Computed values

At the r2SCAN+rVV10 with HSE06 band edges level, P63mc BeO(10-10) on Fm-3m LaN(100) shows a VBO (BeO − LaN) of -3.78 eV and a CBO (BeO − LaN) of 5.18 eV.
According to r2SCAN with HSE06 band edges, a crystalline NbWC$_2$/a-HfO$_2$ stack, with 2 O/nm² at the interface (remark: a learned potential made the glass; doubtful) has a p-type Schottky barrier height of 2.958 eV.
According to r2SCAN+rVV10, Fd-3m C(111) on Fm-3m Ni(111) (remark: this method missed its lab check) has an out-of-plane static dielectric constant of the film material (bulk value) of 5.79 and a bulk ε$_∞$ of the film material along the surface normal of 5.79.
At the r2SCAN+rVV10 level, AgAlS$_2$(101) (I$\bar{4}$2d)/MgV$_2$O$_6$(001) (C2/m) shows an ideal work of separation of 0.77 J/m², a smallest cross-interface atomic separation of 1.78 angstrom and an interface dipole potential step ΔV of 1.18 eV.
At the r2SCAN+rVV10 level, RuAl(110) on TiN(001) (rock salt structure) shows an ideal work of separation of 2.92 J/m², a metal–substrate work of adhesion W$_a$ (not exceeding 2σ_metal) of 2.92 J/m², an equilibrium contact angle of 85 ° and an interlayer distance at the interface of 2.02 angstrom.
According to r2SCAN+rVV10, anti-CdI2-structured Nb$_2$C(0001) covered by Cd(0001) has an ideal work of separation of 2.90 J/m², a metal–substrate work of adhesion W$_a$ (not exceeding 2σ_metal) of 0.92 J/m², an equilibrium contact angle of 0 ° and an interlayer distance at the interface of 2.48 angstrom.
According to HSE06 + spin-orbit coupling, the interface of Al$_{0.4375}$Ga$_{0.5625}$N with Al$_{0.125}$Ga$_{0.875}$N on a (0001) GaN substrate has a CBO (Al$_{0.125}$Ga$_{0.875}$N − Al$_{0.4375}$Ga$_{0.5625}$N) of -0.364 eV, a computed E$_g$(Al$_{0.4375}$Ga$_{0.5625}$N) of 4.003 eV and a computed E$_g$(Al$_{0.125}$Ga$_{0.875}$N) of 3.466 eV.
At the r2SCAN+rVV10 level, Ca$_2$ZnN$_2$(001) (I4/mmm)/InGaAs$_2$(100) (P$\bar{4}$m2) [zincblende (110)] shows an ideal work of separation of 0.73 J/m², a smallest cross-interface atomic separation of 2.26 angstrom and an interface dipole potential step ΔV of -2.34 eV.
According to r2SCAN, ZrGa on an AlN(0001) substrate has an interface energy E$_{int}$ of 1.94 J/m².
At the r2SCAN with HSE06 band edges level, PtSi on Si(110), with segregated Bi (remark: this method failed its lab check) shows an n-type Schottky barrier height of 0.59 eV and a p-type Schottky barrier height of 0.53 eV.
At the r2SCAN+rVV10 level, Pd$_2$B(110) (Pnnm)/InSe(0001) (R3m) (remark: this method failed a lab check: work of separation) shows an ideal work of separation of 0.77 J/m².
At the r2SCAN+rVV10 level, the Au(100)/single-layer α-In$_2$Se$_3$ (octahedral In down) junction shows an unrelaxed W$_{sep}$ of 0.788 J/m², an equilibrium interlayer distance d$_{eq}$ of 2.44 angstrom, a work function Φ of the contact of 5.174 eV and a change in vacuum level upon adsorption of the 2D material of -1.266 eV.